Crystal; Case; Theory; Result
gaseous triethoxyarsine (As(OEt)3); "C atom (bonded to 2 H, O and C; one of 3 alike), molecule in vacuo"; r2SCAN+rVV10; "shortest C–H bond length 1.09 Å; longest C–H bond 1.10 Å; C–O bond length 1.43 Å; C-C bond distance 1.51 Å"
hydroxylated (-111) surface of monoclinic HfO2 with 2.3 terminal and 2.3 bridging OH groups per nm²; C atom (bonded to 3 H and Al, and to Hf of the surface) of intact adsorbed AlMe2(OiPr), surface coverage 0.76 nm⁻²; r2SCAN+rVV10; "shortest C–H bond length 1.09 Å; longest C–H bond 1.10 Å; C–Al bond length 2.08 Å; adsorbate–surface C–Hf bond length 2.55 Å; height relative to the topmost heavy atom of the surface before adsorption 0.7 Å"